First-principles data

Formula  Space group  System  Functional  Remark  Result
GaAs (gallium arsenide)  -  As-on-Ga antisite complexed with a Te-on-As substitution, charge 0, spin 1/2, about C3v symmetry, nucleus: As with 3 Ga at 2.44 to 2.45 Å and 1 As at 2.51 Å, 2.51 Å from the atom with the most spin, mean of 3 alike  DD-PBE0 on HSE06 geometries  the isotropic part lacks core polarization  isotropic ⁷⁵As hyperfine coupling a 105 MHz; axial ⁷⁵As hyperfine coupling b (A∥ = a + 2b) 29.0 MHz
Ni3Al  Pm-3m  randomly placed Al atoms on Ni sites, 2.9 per 100 lattice sites, or 4% of the Ni sites, begun with parallel moments  LDA on PBEsol geometries  any ferromagnetism of this host is weak, and may not be real  density of states at the Fermi level 1.0 states/(eV atom)
aqueous cleavage of the Si-N bond of Si(OSiH3)(NH2)2-NHSiH3 (a cluster model of silicon oxynitride) by HO2⁻ (keeping its O-O bond)  -  3 added explicit waters, c(etchant) = 1 mol/L, along the associative path  r²SCAN-D4/SMD//B3LYP-D4  this method missed its lab check; in ωB97M-V/SMD it lies below a neighboring minimum, so is no barrier from that side  Gibbs energy of the second transition state relative to the separated reactants (H transfer, 25 °C) 25.7 kJ/mol
an α-In2Se3-type monolayer of Al2Se2Te (Se-Al-Te-Al-Se from the bottom)  -  in a form that is polar, but stacked as AbBaC, on its own relaxed lattice  GGA-PBEsol  not checked against measurements; the gap closes away from the polar form, so it's sensitive to the k-mesh  energy relative to the polar form -11.68 meV per 5-atom cell
aqueous cleavage of the Si-H bond of Si-H at a corner of a ten-atom cage cut from silicon and capped with H, as on a (111) face (a cluster model of silicon) by water (helped by H3PO4)  -  3 added explicit waters, c(etchant) = 1 mol/L, along the associative path  ωB97M-V/C-PCM//B3LYP-D4  this method missed its lab check  Gibbs energy barrier at 25 °C (largest rise from the reactants or any minimum reached first) 172.7 kJ/mol; log10 of the Eyring rate per bond in s⁻¹ (25 °C, 1 mol/L of etchant) -17.5
reaction Co(CH3N(CH2)CH2CH2N(CH3)CH3)* → Co* + CH3N(CH2)CH2CH2N(CH3)CH3* on Al/Co-terminated CoAl(110) precovered with 4.4 AlCl per nm²  -  surface cell area 0.91 nm²  optB88-vdW//rev-vdW-DF2  the same calculation in rev-vdW-DF2 missed its lab check on clean surfaces' barriers; a lower path may have been missed; DFT didn't follow the whole path  activation barrier from the adsorbed reactant 1.41 eV; reverse activation barrier from the separately adsorbed products 1.03 eV
gaseous TaCl4(NH2)  -  name: amidotetrachlorotantalum  binary-encounter-Bethe (BEB) theory on G0W0 levels//ωB97X-D3(BJ)  not checked against measurements  total electron-impact ionization cross section at 100 eV 19.9 Å²; total electron-impact ionization cross section at 200 eV 15.5 Å²; total electron-impact ionization cross section at 500 eV 8.93 Å²; total electron-impact ionization cross section at 1000 eV 5.37 Å²
amorphous In-Ga-Zn oxide (In:Ga:Zn = 10:1:1)  -  O atom (bonded to 4 In at 2.11 to 2.46 Å), defect-free, quenched sample 7  HSE06 on r²SCAN geometries  such values missed their lab check; a learned potential made the glass  quadrupole coupling C_Q of ¹⁷O 1.89 MHz
Si  -  substitutional Al atom complexed with a substitutional Te atom, M_tot = 0 μ_B at q = +1, M_tot = 1 μ_B at q = 0  r²SCAN + one-dimensional multiphonon theory with HSE06 coupling  depends on the cell's size; other routes probably dominate; near or past the s-wave limit, so it only shows fast capture; such values missed their lab check badly, and real capture can be far faster  direct multiphonon capture cross-section at 300 K (electron capture at charge +1) 3.5e-13 cm²
freestanding (-111)-oriented monoclinic HfO2 (P21/c) thin film with a thickness of 5 cation layers  -  F substituted for O at 2 F per O, 4 O replaced per 44 Å² on each face  r²SCAN+rVV10  not checked against measurements  surface stress along the cell's 6.69 Å edge (positive if tensile) -0.33 N/m; surface stress perpendicular to the cell's 6.69 Å edge (positive if tensile) -1.36 N/m; magnitude of the shear surface stress along the cell's 6.69 Å edge 0.59 N/m
ZnTe (zinc telluride)  -  Bi-on-Te substitution  HSE  not checked against measurements  emission width at 300 K (electron capture at charge 0) 0.30 eV
wurtzite AlN with In on 16.7% of the cation sites and Y on 16.7% of the cation sites  -  stress-free, one quasi-random Al32In8Y8N48 cell, uniform polarization reversal through the layered hexagonal structure  r²SCAN+rVV10  -  volume per cation site (at the transition state) 23.51 Å³; c/a ratio (at the transition state) 1.297; calculated band gap (at the transition state) 2.06 eV
gaseous TeBr3  -  name: tellurium tribromide  G0W0@ωB97X-D3(BJ)//ωB97X-D3(BJ)  not checked against measurements  binding energy of occupied level 13 (counted from the highest, with levels of like energy grouped) 19.8 eV; binding energy of occupied level 14 (counted from the highest, with levels of like energy grouped) 20.5 eV; binding energy of occupied level 15 (counted from the highest, with levels of like energy grouped) 23.9 eV; binding energy of occupied level 16 (counted from the highest, with levels of like energy grouped) 25.5 eV
initially clean Mo(211) after adsorption of 2.1 S atoms per nm²  -  reaction S(g) → S(surface), 0.97 nm² surface cell  RPBE//r²SCAN+rVV10  r2SCAN+rVV10 missed its lab check; r2SCAN+rVV10's magnetism here may be an artefact  mean reaction energy (from zero up to this coverage) -5.41 eV
hydroxylated α-quartz SiO2(10-10) with 7.6 vicinal silanols nm⁻²  -  etch step (*O)2SiF2 + HF(g) → (*O)SiF3 + *OH (HF breaking the Si-O back bond, with a neighbouring group of the surface as the proton's relay; once the site has reacted with 1 HF), 1.31 nm² surface cell  transition-state theory on RPBE//r²SCAN+rVV10  r2SCAN+rVV10 missed its lab check on barriers  log10 of the rate of crossing the barrier in s⁻¹ (from the gas at 1 Torr, per free site, 250 °C) -9.9; log10 of the rate of crossing the barrier in s⁻¹ (from the gas at 1 Torr, per free site, 600 °C) -5.2; log10 of the rate constant of crossing the barrier in s⁻¹ (from the adsorbed state, 25 °C) -15.4; log10 of the rate constant of crossing the barrier in s⁻¹ (from the adsorbed state, 250 °C) -3.7; log10 of the rate constant of crossing the barrier in s⁻¹ (from the adsorbed state, 600 °C) 2.4
amorphous In-Ga-Zn oxide (In:Ga:Zn = 1:1:4)  -  In atom (with a share of the trapped electrons; neighbours O at 2.14, 2.22, 2.23 and 2.26 Å; nearest metal Zn at 2.63 Å; 4.28 Å from the defect) at interstitial H (charge -1; as a hydroxyl; nearest metals Zn at 2.3 Å, Zn at 2.7 Å, Zn at 2.7 Å, Ga at 2.8 Å and In at 2.8 Å)  r²SCAN  a learned potential made the glass; metals trap two of the electrons, and in HSE06 such forms are almost never as stable as charge +1; includes a lasting rearrangement of the glass  gain of s electrons in the atom's sphere (relative to the same atom without the defect) 0.13
short-circuited Au(111)/ZrO2(001)/Au(111) capacitor with a polar Pca2_1 film  -  single-domain film of 8 cation layers, sharp interfaces, fcc Au electrodes strained to the film lattice, P relative to cubic fluorite  r²SCAN+rVV10  not checked against measurements  lower principal strain of the electrode to fit the film (positive if tensile) 4.4 %; higher principal strain of the electrode to fit the film (positive if tensile) 4.6 %
non-crystalline Ga-Zn oxide of metal composition Ga:Zn = 5:1  -  O atom (bonded to 2 Ga and 1 Zn; 3.04 Å from the defect) at an O vacancy with one H 2.1 Å away (charge -1; as H on metal; the missing O was bonded to 3 Ga; the metals nearest to the vacant site are Ga at 1.5 Å, Ga at 1.7 Å, Ga at 2.5 Å, Ga at 3.5 Å and Zn at 3.5 Å)  LAK on r²SCAN geometries  such values missed their lab check; a learned potential made the glass; metals trap two of the electrons  quadrupole coupling C_Q of ¹⁷O 4.29 MHz
θ-Al2O3  -  H in an interstitial position complexed with H in an interstitial position, charge -1, spin 1/2, about C1 symmetry, nucleus: O with 3 Al at 1.76 to 1.83 Å, 2.53 Å from the atom with the most spin  HSE  this charge is never the stable one  principal ¹⁷O hyperfine value (smallest in size) -24.5 MHz; principal ¹⁷O hyperfine value (middle in size) -24.6 MHz; principal ¹⁷O hyperfine value (largest in size) -43.7 MHz; core-polarization part of the isotropic ¹⁷O hyperfine coupling 4.52 MHz
Ru + Bi system (two neutral atoms in free space)  -  lowest-energy electronic solution found, head-on encounter, energy as E_CM  scalar-relativistic CCSD(T)  not checked against measurements; lacks spin-orbit coupling, which matters here  distance of closest approach (at 1 eV) 2.018 Å; distance of closest approach (at 3 eV) 1.927 Å
the reaction MoF5* → MoF4* + F* on Si-terminated Mo3Si(110) precovered with 14.8 F per nm²  -  1.35 nm² cell  r²SCAN+rVV10//rev-vdW-DF2  the same calculation in rev-vdW-DF2 missed its lab check on clean surfaces' barriers; the layer has a lower arrangement that the search missed; the surface itself rearranges; the layer rearranges into a higher form than its reference, and a lower one may exist; may include a further rebuilding of the surface; only an estimate, as no saddle converged  energy of the transition state relative to the gas-phase reactant 0.29 eV
hafnon (HfSiO4)  -  B-on-Si substitution complexed with an Y-on-Hf substitution, charge -1, spin 1/2, about Cs symmetry, nucleus: Y with 8 O at 2.22 to 2.44 Å, part of the defect, 2.44 Å from the atom with the most spin  DD-PBE0 on HSE06 geometries  -  net spin on the atom (in its Voronoi cell) 0.011 electrons
non-crystalline In-Zn oxide of metal composition In:Zn = 1:3  -  In atom (bonded to 5 O; 3.95 Å from the defect) at interstitial H (charge -1; as H on metal; nearest metals Zn at 1.7 Å, In at 1.9 Å, Zn at 2.2 Å, In at 2.5 Å and Zn at 2.9 Å)  r²SCAN  such values missed their lab check, which had only other elements; a learned potential made the glass; usually not the lowest form at this charge  quadrupole coupling C_Q of ¹¹⁵In 176 MHz; field-gradient asymmetry η 0.82
Nb2N (niobium nitride)  P-31m  vacancy-assisted Bi migration, substitutional on the Nb site, paired with a Nb vacancy, chemical potentials limited by the elemental phases or spontaneous vacancy formation, competing compounds neglected  RPBE on r²SCAN geometries  the same calculation in r2SCAN missed its lab check; diffusion in real samples may be far faster  activation energy of diffusion with equilibrium vacancies (Nb-rich) 5.10 eV; activation energy of diffusion with equilibrium vacancies (N-rich) 3.89 eV